Crystal  Symmetry  Case  Theory  Result
CaBaSi  P4/nmm, no. 129  -  r²SCAN+rVV10  atomic volume 33 Å^3/atom
Ga2Rh3Nb  P4/nmm, no. 129  -  DFT (r2SCAN)  mass density 10.43 g/cm³; energy relative to competing phases 5 meV atom⁻¹; cohesive energy of the solid 5.43 eV atom⁻¹; density of states at the Fermi level 0.20 per eV per atom
ZnSe2O5  Pbcn, no. 60  (001) surface plane  r²SCAN+rVV10  surface energy per unit area 0.4 J m-2
Nb6CeLa4CaO24  P-1, no. 2  -  DFT (r2SCAN)  G-modulus 30 GPa; Young's modulus of elasticity 81 GPa
ordered In0.5Ga0.25Al0.25As  Pc, no. 7  -  DFT (r2SCAN)  atomic volume 25 Å^3/atom
ordered W0.5Mo0.5O3  Pmn21, no. 31  -  r²SCAN+rVV10  mass density 6.35 g/cm³; energy relative to competing phases 49 meV atom⁻¹; cohesive energy of the solid 6.10 eV atom⁻¹
La2N3  Cmcm, no. 63  -  DFT (r2SCAN)  mass density 6.40 g/cm³; energy relative to competing phases 33 meV atom⁻¹; cohesive energy of the solid 5.65 eV atom⁻¹; density of states at the Fermi level 0.39 per eV per atom
Mg3Co2Mn2O8  C2/m  -  r²SCAN+U  computed smallest direct gap 1.49 eV
WLa2O6  P321, no. 150  -  r²SCAN+U  mass density 6.95 g/cm³; energy relative to competing phases 17 meV atom⁻¹
Mg2Bi2Ca2O9  P-3c1, no. 165  -  DFT (PBEsol)  formation enthalpy -2.0 eV atom⁻¹
Mo2WV2Ta2As2  I4/mmm, no. 139  -  r²SCAN+rVV10  magnetic moment per atom 0.0 μ_B/atom
Sc2Zr2N3  C2/m  -  DFT (r2SCAN)  G-modulus 115 GPa; Young's modulus of elasticity 284 GPa
TcCd7Ag16Si8Te8Se24  Cm, no. 8  -  DFT (r2SCAN)  atomic volume 27 Å^3/atom
TiV4RuAg2  P4/nmm  -  DFT (PBEsol)  mass density 8.25 g/cm³; energy relative to competing phases 51 meV atom⁻¹; density of states at the Fermi level 0.91 per eV per atom
Os2CaGe2  I4/mmm, no. 139  -  DFT (PBEsol)  G-modulus 55 GPa; Young's modulus of elasticity 146 GPa
CuRhSm2  P21/m, no. 11  -  DFT (r2SCAN)  atomic volume 22 Å^3/atom
eta2-AlCu  C2/m, no. 12  -  DFT (r2SCAN)  B_0 127 GPa
NdCsS2  R-3m, no. 166  (10-11) surface plane  r²SCAN+rVV10  surface energy per unit area 0.6 J m-2
Au6HfY  P4mm, no. 99  -  DFT (r2SCAN)  computed band-gap energy 0.0 eV
InBrF2  Imma, no. 74  -  r²SCAN+rVV10  computed band-gap energy 1.0 eV
ordered Ba0.75Sr2.25BiBr3  R-3m, no. 166  -  hybrid DFT (HSE06)  atomic volume 41 Å^3/atom
SiBAsO6  P21  (100) surface, against: CdTe  band alignment (HSE06, as a correction to r²SCAN+rVV10)  electron injection barrier from CdTe at the most stable face (HSE06) -0.15 eV; VBO for holes coming from CdTe (HSE06, most stable face) 5.33 eV; HSE06 min(CBO, VBO) vs. CdTe -0.15 eV
PtSc2Ge6  Cmmm, no. 65  -  DFT (r2SCAN)  formation enthalpy -0.5 eV atom⁻¹
Sn11Ni10K18O40  P1, no. 1  -  r²SCAN+U  formation enthalpy -1.7 eV atom⁻¹